[r²SCAN+rVV10] La2KAsSe2 in No. 164, neutral vacancy on the selenium sublattice: change in net magnetic moment per vacancy = 1.05 Bohr magnetons
[DFT-r2SCAN] Cs2CuNbTe4 in C2, neutral Cu vacancy: change in net magnetic moment per vacancy = 0.00 Bohr magnetons
[DFT-r2SCAN] WCu2Te2Se2 in No. 42, neutral vacancy on the copper sublattice: change in net magnetic moment per vacancy = 0.00 Bohr magnetons
[DFT-r2SCAN] MnFeCo2Al4 in R-3m, neutral Mn vacancy: change in net magnetic moment per vacancy = 2.64 Bohr magnetons
[DFT-r2SCAN] TiMn2N3 in No. 123, neutral vacancy on the nitrogen sublattice: change in net magnetic moment per vacancy = 0.32 Bohr magnetons
[DFT-r2SCAN] Au2TbLa3As4 in No. 166, neutral vacancy on the terbium sublattice (remark: 4f moments left out): change in net magnetic moment per vacancy = 0.00 Bohr magnetons
[DFT-r2SCAN] BePt5Ta in No. 123, neutral vacancy on the platinum sublattice: change in net magnetic moment per vacancy = 0.00 Bohr magnetons
[DFT-r2SCAN] ZnCaOS in No. 186, neutral vacancy on the oxygen sublattice: change in net magnetic moment per vacancy = 0.00 Bohr magnetons
[DFT-r2SCAN] Mg2HfTiO6 in R3, neutral O vacancy: change in net magnetic moment per vacancy = 0.00 Bohr magnetons
[r²SCAN+rVV10] HgBa3Na2Po2Te2 in No. 166, neutral vacancy on the tellurium sublattice: change in net magnetic moment per vacancy = 0.00 Bohr magnetons
[r²SCAN+rVV10] stannite ZnAg2GeSe4, neutral vacancy on the germanium sublattice: change in net magnetic moment per vacancy = 0.00 Bohr magnetons
[DFT-r2SCAN] chalcopyrite MgSiP2, neutral vacancy on the magnesium sublattice: change in net magnetic moment per vacancy = 0.00 Bohr magnetons
[DFT-r2SCAN] Si12C11 in No. 21, neutral vacancy on the silicon sublattice: change in net magnetic moment per vacancy = 2 Bohr magnetons
[DFT-r2SCAN] Al3Sr2O6 in No. 217, neutral vacancy on the strontium sublattice (remark: unsure): change in net magnetic moment per vacancy = 0.00 Bohr magnetons
[DFT-r2SCAN] Ir2Na2O7 in No. 109, neutral vacancy on the oxygen sublattice: change in net magnetic moment per vacancy = 0.84 Bohr magnetons
[r²SCAN+rVV10] CuAg2AsSe4 in No. 82, neutral vacancy on the silver sublattice: change in net magnetic moment per vacancy = 0.00 Bohr magnetons
[DFT-r2SCAN] TiNa2TeO6 in No. 146, neutral vacancy on the oxygen sublattice: change in net magnetic moment per vacancy = 0.00 Bohr magnetons
[DFT-r2SCAN] Sc9Tl7O24 in No. 2, neutral vacancy on the oxygen sublattice: change in net magnetic moment per vacancy = 0.00 Bohr magnetons
[DFT-r2SCAN] LuNb3O6 in P6322, neutral Nb vacancy: change in net magnetic moment per vacancy = 1 Bohr magnetons
[r²SCAN+rVV10] YCa2KTe4 in No. 65, neutral vacancy on the tellurium sublattice: change in net magnetic moment per vacancy = 0.00 Bohr magnetons
[DFT-r2SCAN] NiMn3Mo2N6 in R3m, neutral N vacancy: change in net magnetic moment per vacancy = 0.44 Bohr magnetons
[r²SCANh] ThNH in No. 166, neutral vacancy on the nitrogen sublattice: change in net magnetic moment per vacancy = 1 Bohr magnetons
[DFT-r2SCAN] CdBa2As2 in No. 72, neutral vacancy on the cadmium sublattice: change in net magnetic moment per vacancy = 0.00 Bohr magnetons
[DFT-r2SCAN] Ir2Th2O7 in No. 227, neutral vacancy on the oxygen sublattice: change in net magnetic moment per vacancy = 0.00 Bohr magnetons
[DFT-r2SCAN] InGa3N4 in P-43m, neutral In vacancy: change in net magnetic moment per vacancy = 3 Bohr magnetons
[DFT-r2SCAN] CoLi5N3 in No. 44, neutral vacancy on the nitrogen sublattice: change in net magnetic moment per vacancy = 1 Bohr magnetons
[DFT-r2SCAN] MgCu6O8 in No. 225, neutral vacancy on the oxygen sublattice: change in net magnetic moment per vacancy = -0.71 Bohr magnetons
[DFT-r2SCAN] Ca9As2S6 in Pnma, neutral S vacancy: change in net magnetic moment per vacancy = 0.00 Bohr magnetons
[r²SCAN+rVV10] Ra3Ge2Si2Se in Pnma, neutral Se vacancy: change in net magnetic moment per vacancy = 0.00 Bohr magnetons
[DFT-r2SCAN] In15Au17Zr16 in No. 217, neutral vacancy on the indium sublattice: change in net magnetic moment per vacancy = 0.00 Bohr magnetons
[DFT-r2SCAN] KAlO4Te in No. 36, neutral vacancy on the oxygen sublattice: change in net magnetic moment per vacancy = 0.00 Bohr magnetons
[DFT-r2SCAN] ZrHfZnN3 in No. 8, neutral vacancy on the zinc sublattice: change in net magnetic moment per vacancy = 0.00 Bohr magnetons